Computed values

adlayer of Cp on Ru(10-15), lateral cell area: 1.69 nm² by RPBE//rev-vdW-DF2 (remark: not checked against measurements; a forced packing, past saturation) → mean formation energy per adsorbate (4.7 per nm², against CH4(g) and H2(g)) 6.89 eV
Al-terminated Al3Ti(110) with an adlayer of CH3C, lateral cell area: 1.4 nm² by optB88-vdW//rev-vdW-DF2 (remark: not checked against measurements; the surface itself rearranges; at best metastable in rev-vdW-DF2) → mean formation energy per adsorbate (8.6 per nm², against CH4(g) and H2(g)) 2.34 eV
acac/Mo(111), 1.2 nm² cell, acac: acetylacetonate by optB88-vdW//rev-vdW-DF2 (remark: not checked against measurements; a forced packing, past saturation) → mean formation energy per adsorbate (5.0 per nm², against CH4(g), H2O(g) and H2(g)) 4.05 eV
P adatom layer on the (211) face of rhodium, lateral cell area: 1.07 nm² by optB88-vdW//rev-vdW-DF2 (remark: the surface itself rearranges; at best metastable in rev-vdW-DF2; may be far too high, as forms that rebuild the surface were set aside) → mean formation energy per adsorbate (20.6 per nm², against PH3(g) and H2(g)) -0.78 eV
an adlayer of atomic C on Ir(211), 1.09 nm² cell by r2SCAN+rVV10//rev-vdW-DF2 (remark: the surface itself rearranges; lies above a mixture of thinner and denser layers in rev-vdW-DF2) → mean formation energy per adsorbate (9.1 per nm², against CH4(g) and H2(g)) 1.92 eV
an adlayer of atomic O on Si-terminated C49-TiSi2(021) (axes a < c < b), 1.36 nm² cell by optB88-vdW//rev-vdW-DF2 (remark: not checked against measurements; lies above a mixture of thinner and denser layers in rev-vdW-DF2) → mean formation energy per adsorbate (5.9 per nm², against O2(g)) -3.77 eV, mean formation energy per adsorbate (7.4 per nm², against O2(g)) -3.72 eV
SiH adlayer on the Si-terminated RhSi(011) surface (MnP-type structure, axes b < a < c), lateral cell area: 1.58 nm² by RPBE//rev-vdW-DF2 (remark: not checked against measurements) → mean formation energy per adsorbate (0.6 per nm², against SiH4(g) and H2(g)) -0.37 eV, mean formation energy per adsorbate (2.5 per nm², against SiH4(g) and H2(g)) -0.46 eV, mean formation energy per adsorbate (5.1 per nm², against SiH4(g) and H2(g)) -0.41 eV, mean formation energy per adsorbate (7.6 per nm², against SiH4(g) and H2(g)) -0.33 eV, mean formation energy per adsorbate (10.1 per nm², against SiH4(g) and H2(g)) -0.19 eV, mean formation energy per adsorbate (12.6 per nm², against SiH4(g) and H2(g)) 0.01 eV
overlayer of CN on the Mo/N-terminated (001) surface of β-Mo2N, lateral cell area: 1.08 nm² by rev-vdW-DF2 (remark: not checked against measurements) → mean formation energy per adsorbate (0.9 per nm², against CH4(g), NH3(g) and H2(g)) 1.07 eV, mean formation energy per adsorbate (1.9 per nm², against CH4(g), NH3(g) and H2(g)) 1.13 eV, mean formation energy per adsorbate (3.7 per nm², against CH4(g), NH3(g) and H2(g)) 1.21 eV, mean formation energy per adsorbate (5.6 per nm², against CH4(g), NH3(g) and H2(g)) 1.46 eV, mean formation energy per adsorbate (7.4 per nm², against CH4(g), NH3(g) and H2(g)) 1.82 eV, mean formation energy per adsorbate (8.3 per nm², against CH4(g), NH3(g) and H2(g)) 1.99 eV
an adlayer of OH on Si-terminated ZrSi2(021) (axes c < a < b), 0.92 nm² cell by rev-vdW-DF2 (remark: not checked against measurements; the surface itself rearranges; at best metastable in rev-vdW-DF2; lies above a mixture of thinner and denser layers in rev-vdW-DF2; may be far too high, as forms that rebuild the surface were set aside) → mean formation energy per adsorbate (16.4 per nm², against H2O(g) and H2(g)) -1.02 eV
Si-terminated Mo3Si(110) with an adlayer of CH, lateral cell area: 1.35 nm² by rev-vdW-DF2 (remark: not checked against measurements) → mean formation energy per adsorbate (0.7 per nm², against CH4(g) and H2(g)) 1.29 eV, mean formation energy per adsorbate (3.0 per nm², against CH4(g) and H2(g)) 1.27 eV, mean formation energy per adsorbate (5.9 per nm², against CH4(g) and H2(g)) 1.34 eV, mean formation energy per adsorbate (8.9 per nm², against CH4(g) and H2(g)) 1.42 eV, mean formation energy per adsorbate (11.8 per nm², against CH4(g) and H2(g)) 1.50 eV
adsorbed layer of Br atoms on Si-terminated TaSi2(10-12), lateral cell area: 1.53 nm² by rev-vdW-DF2 (remark: not checked against measurements; the surface itself rearranges; may be far too high, as forms that rebuild the surface were set aside) → mean formation energy per adsorbate (9.8 per nm², against Br2(g)) -1.43 eV, mean formation energy per adsorbate (10.5 per nm², against Br2(g)) -1.36 eV
CH3O adlayer on the Hf/N-terminated HfN(100) surface, lateral cell area: 1.03 nm² by optB88-vdW//rev-vdW-DF2 (remark: not checked against measurements; the program warned about an electronic state) → mean formation energy per adsorbate (1.0 per nm², against CH4(g), H2O(g) and H2(g)) -0.93 eV, mean formation energy per adsorbate (7.8 per nm², against CH4(g), H2O(g) and H2(g)) -1.08 eV, mean formation energy per adsorbate (8.8 per nm², against CH4(g), H2O(g) and H2(g)) -1.04 eV, mean formation energy per adsorbate (9.7 per nm², against CH4(g), H2O(g) and H2(g)) -0.92 eV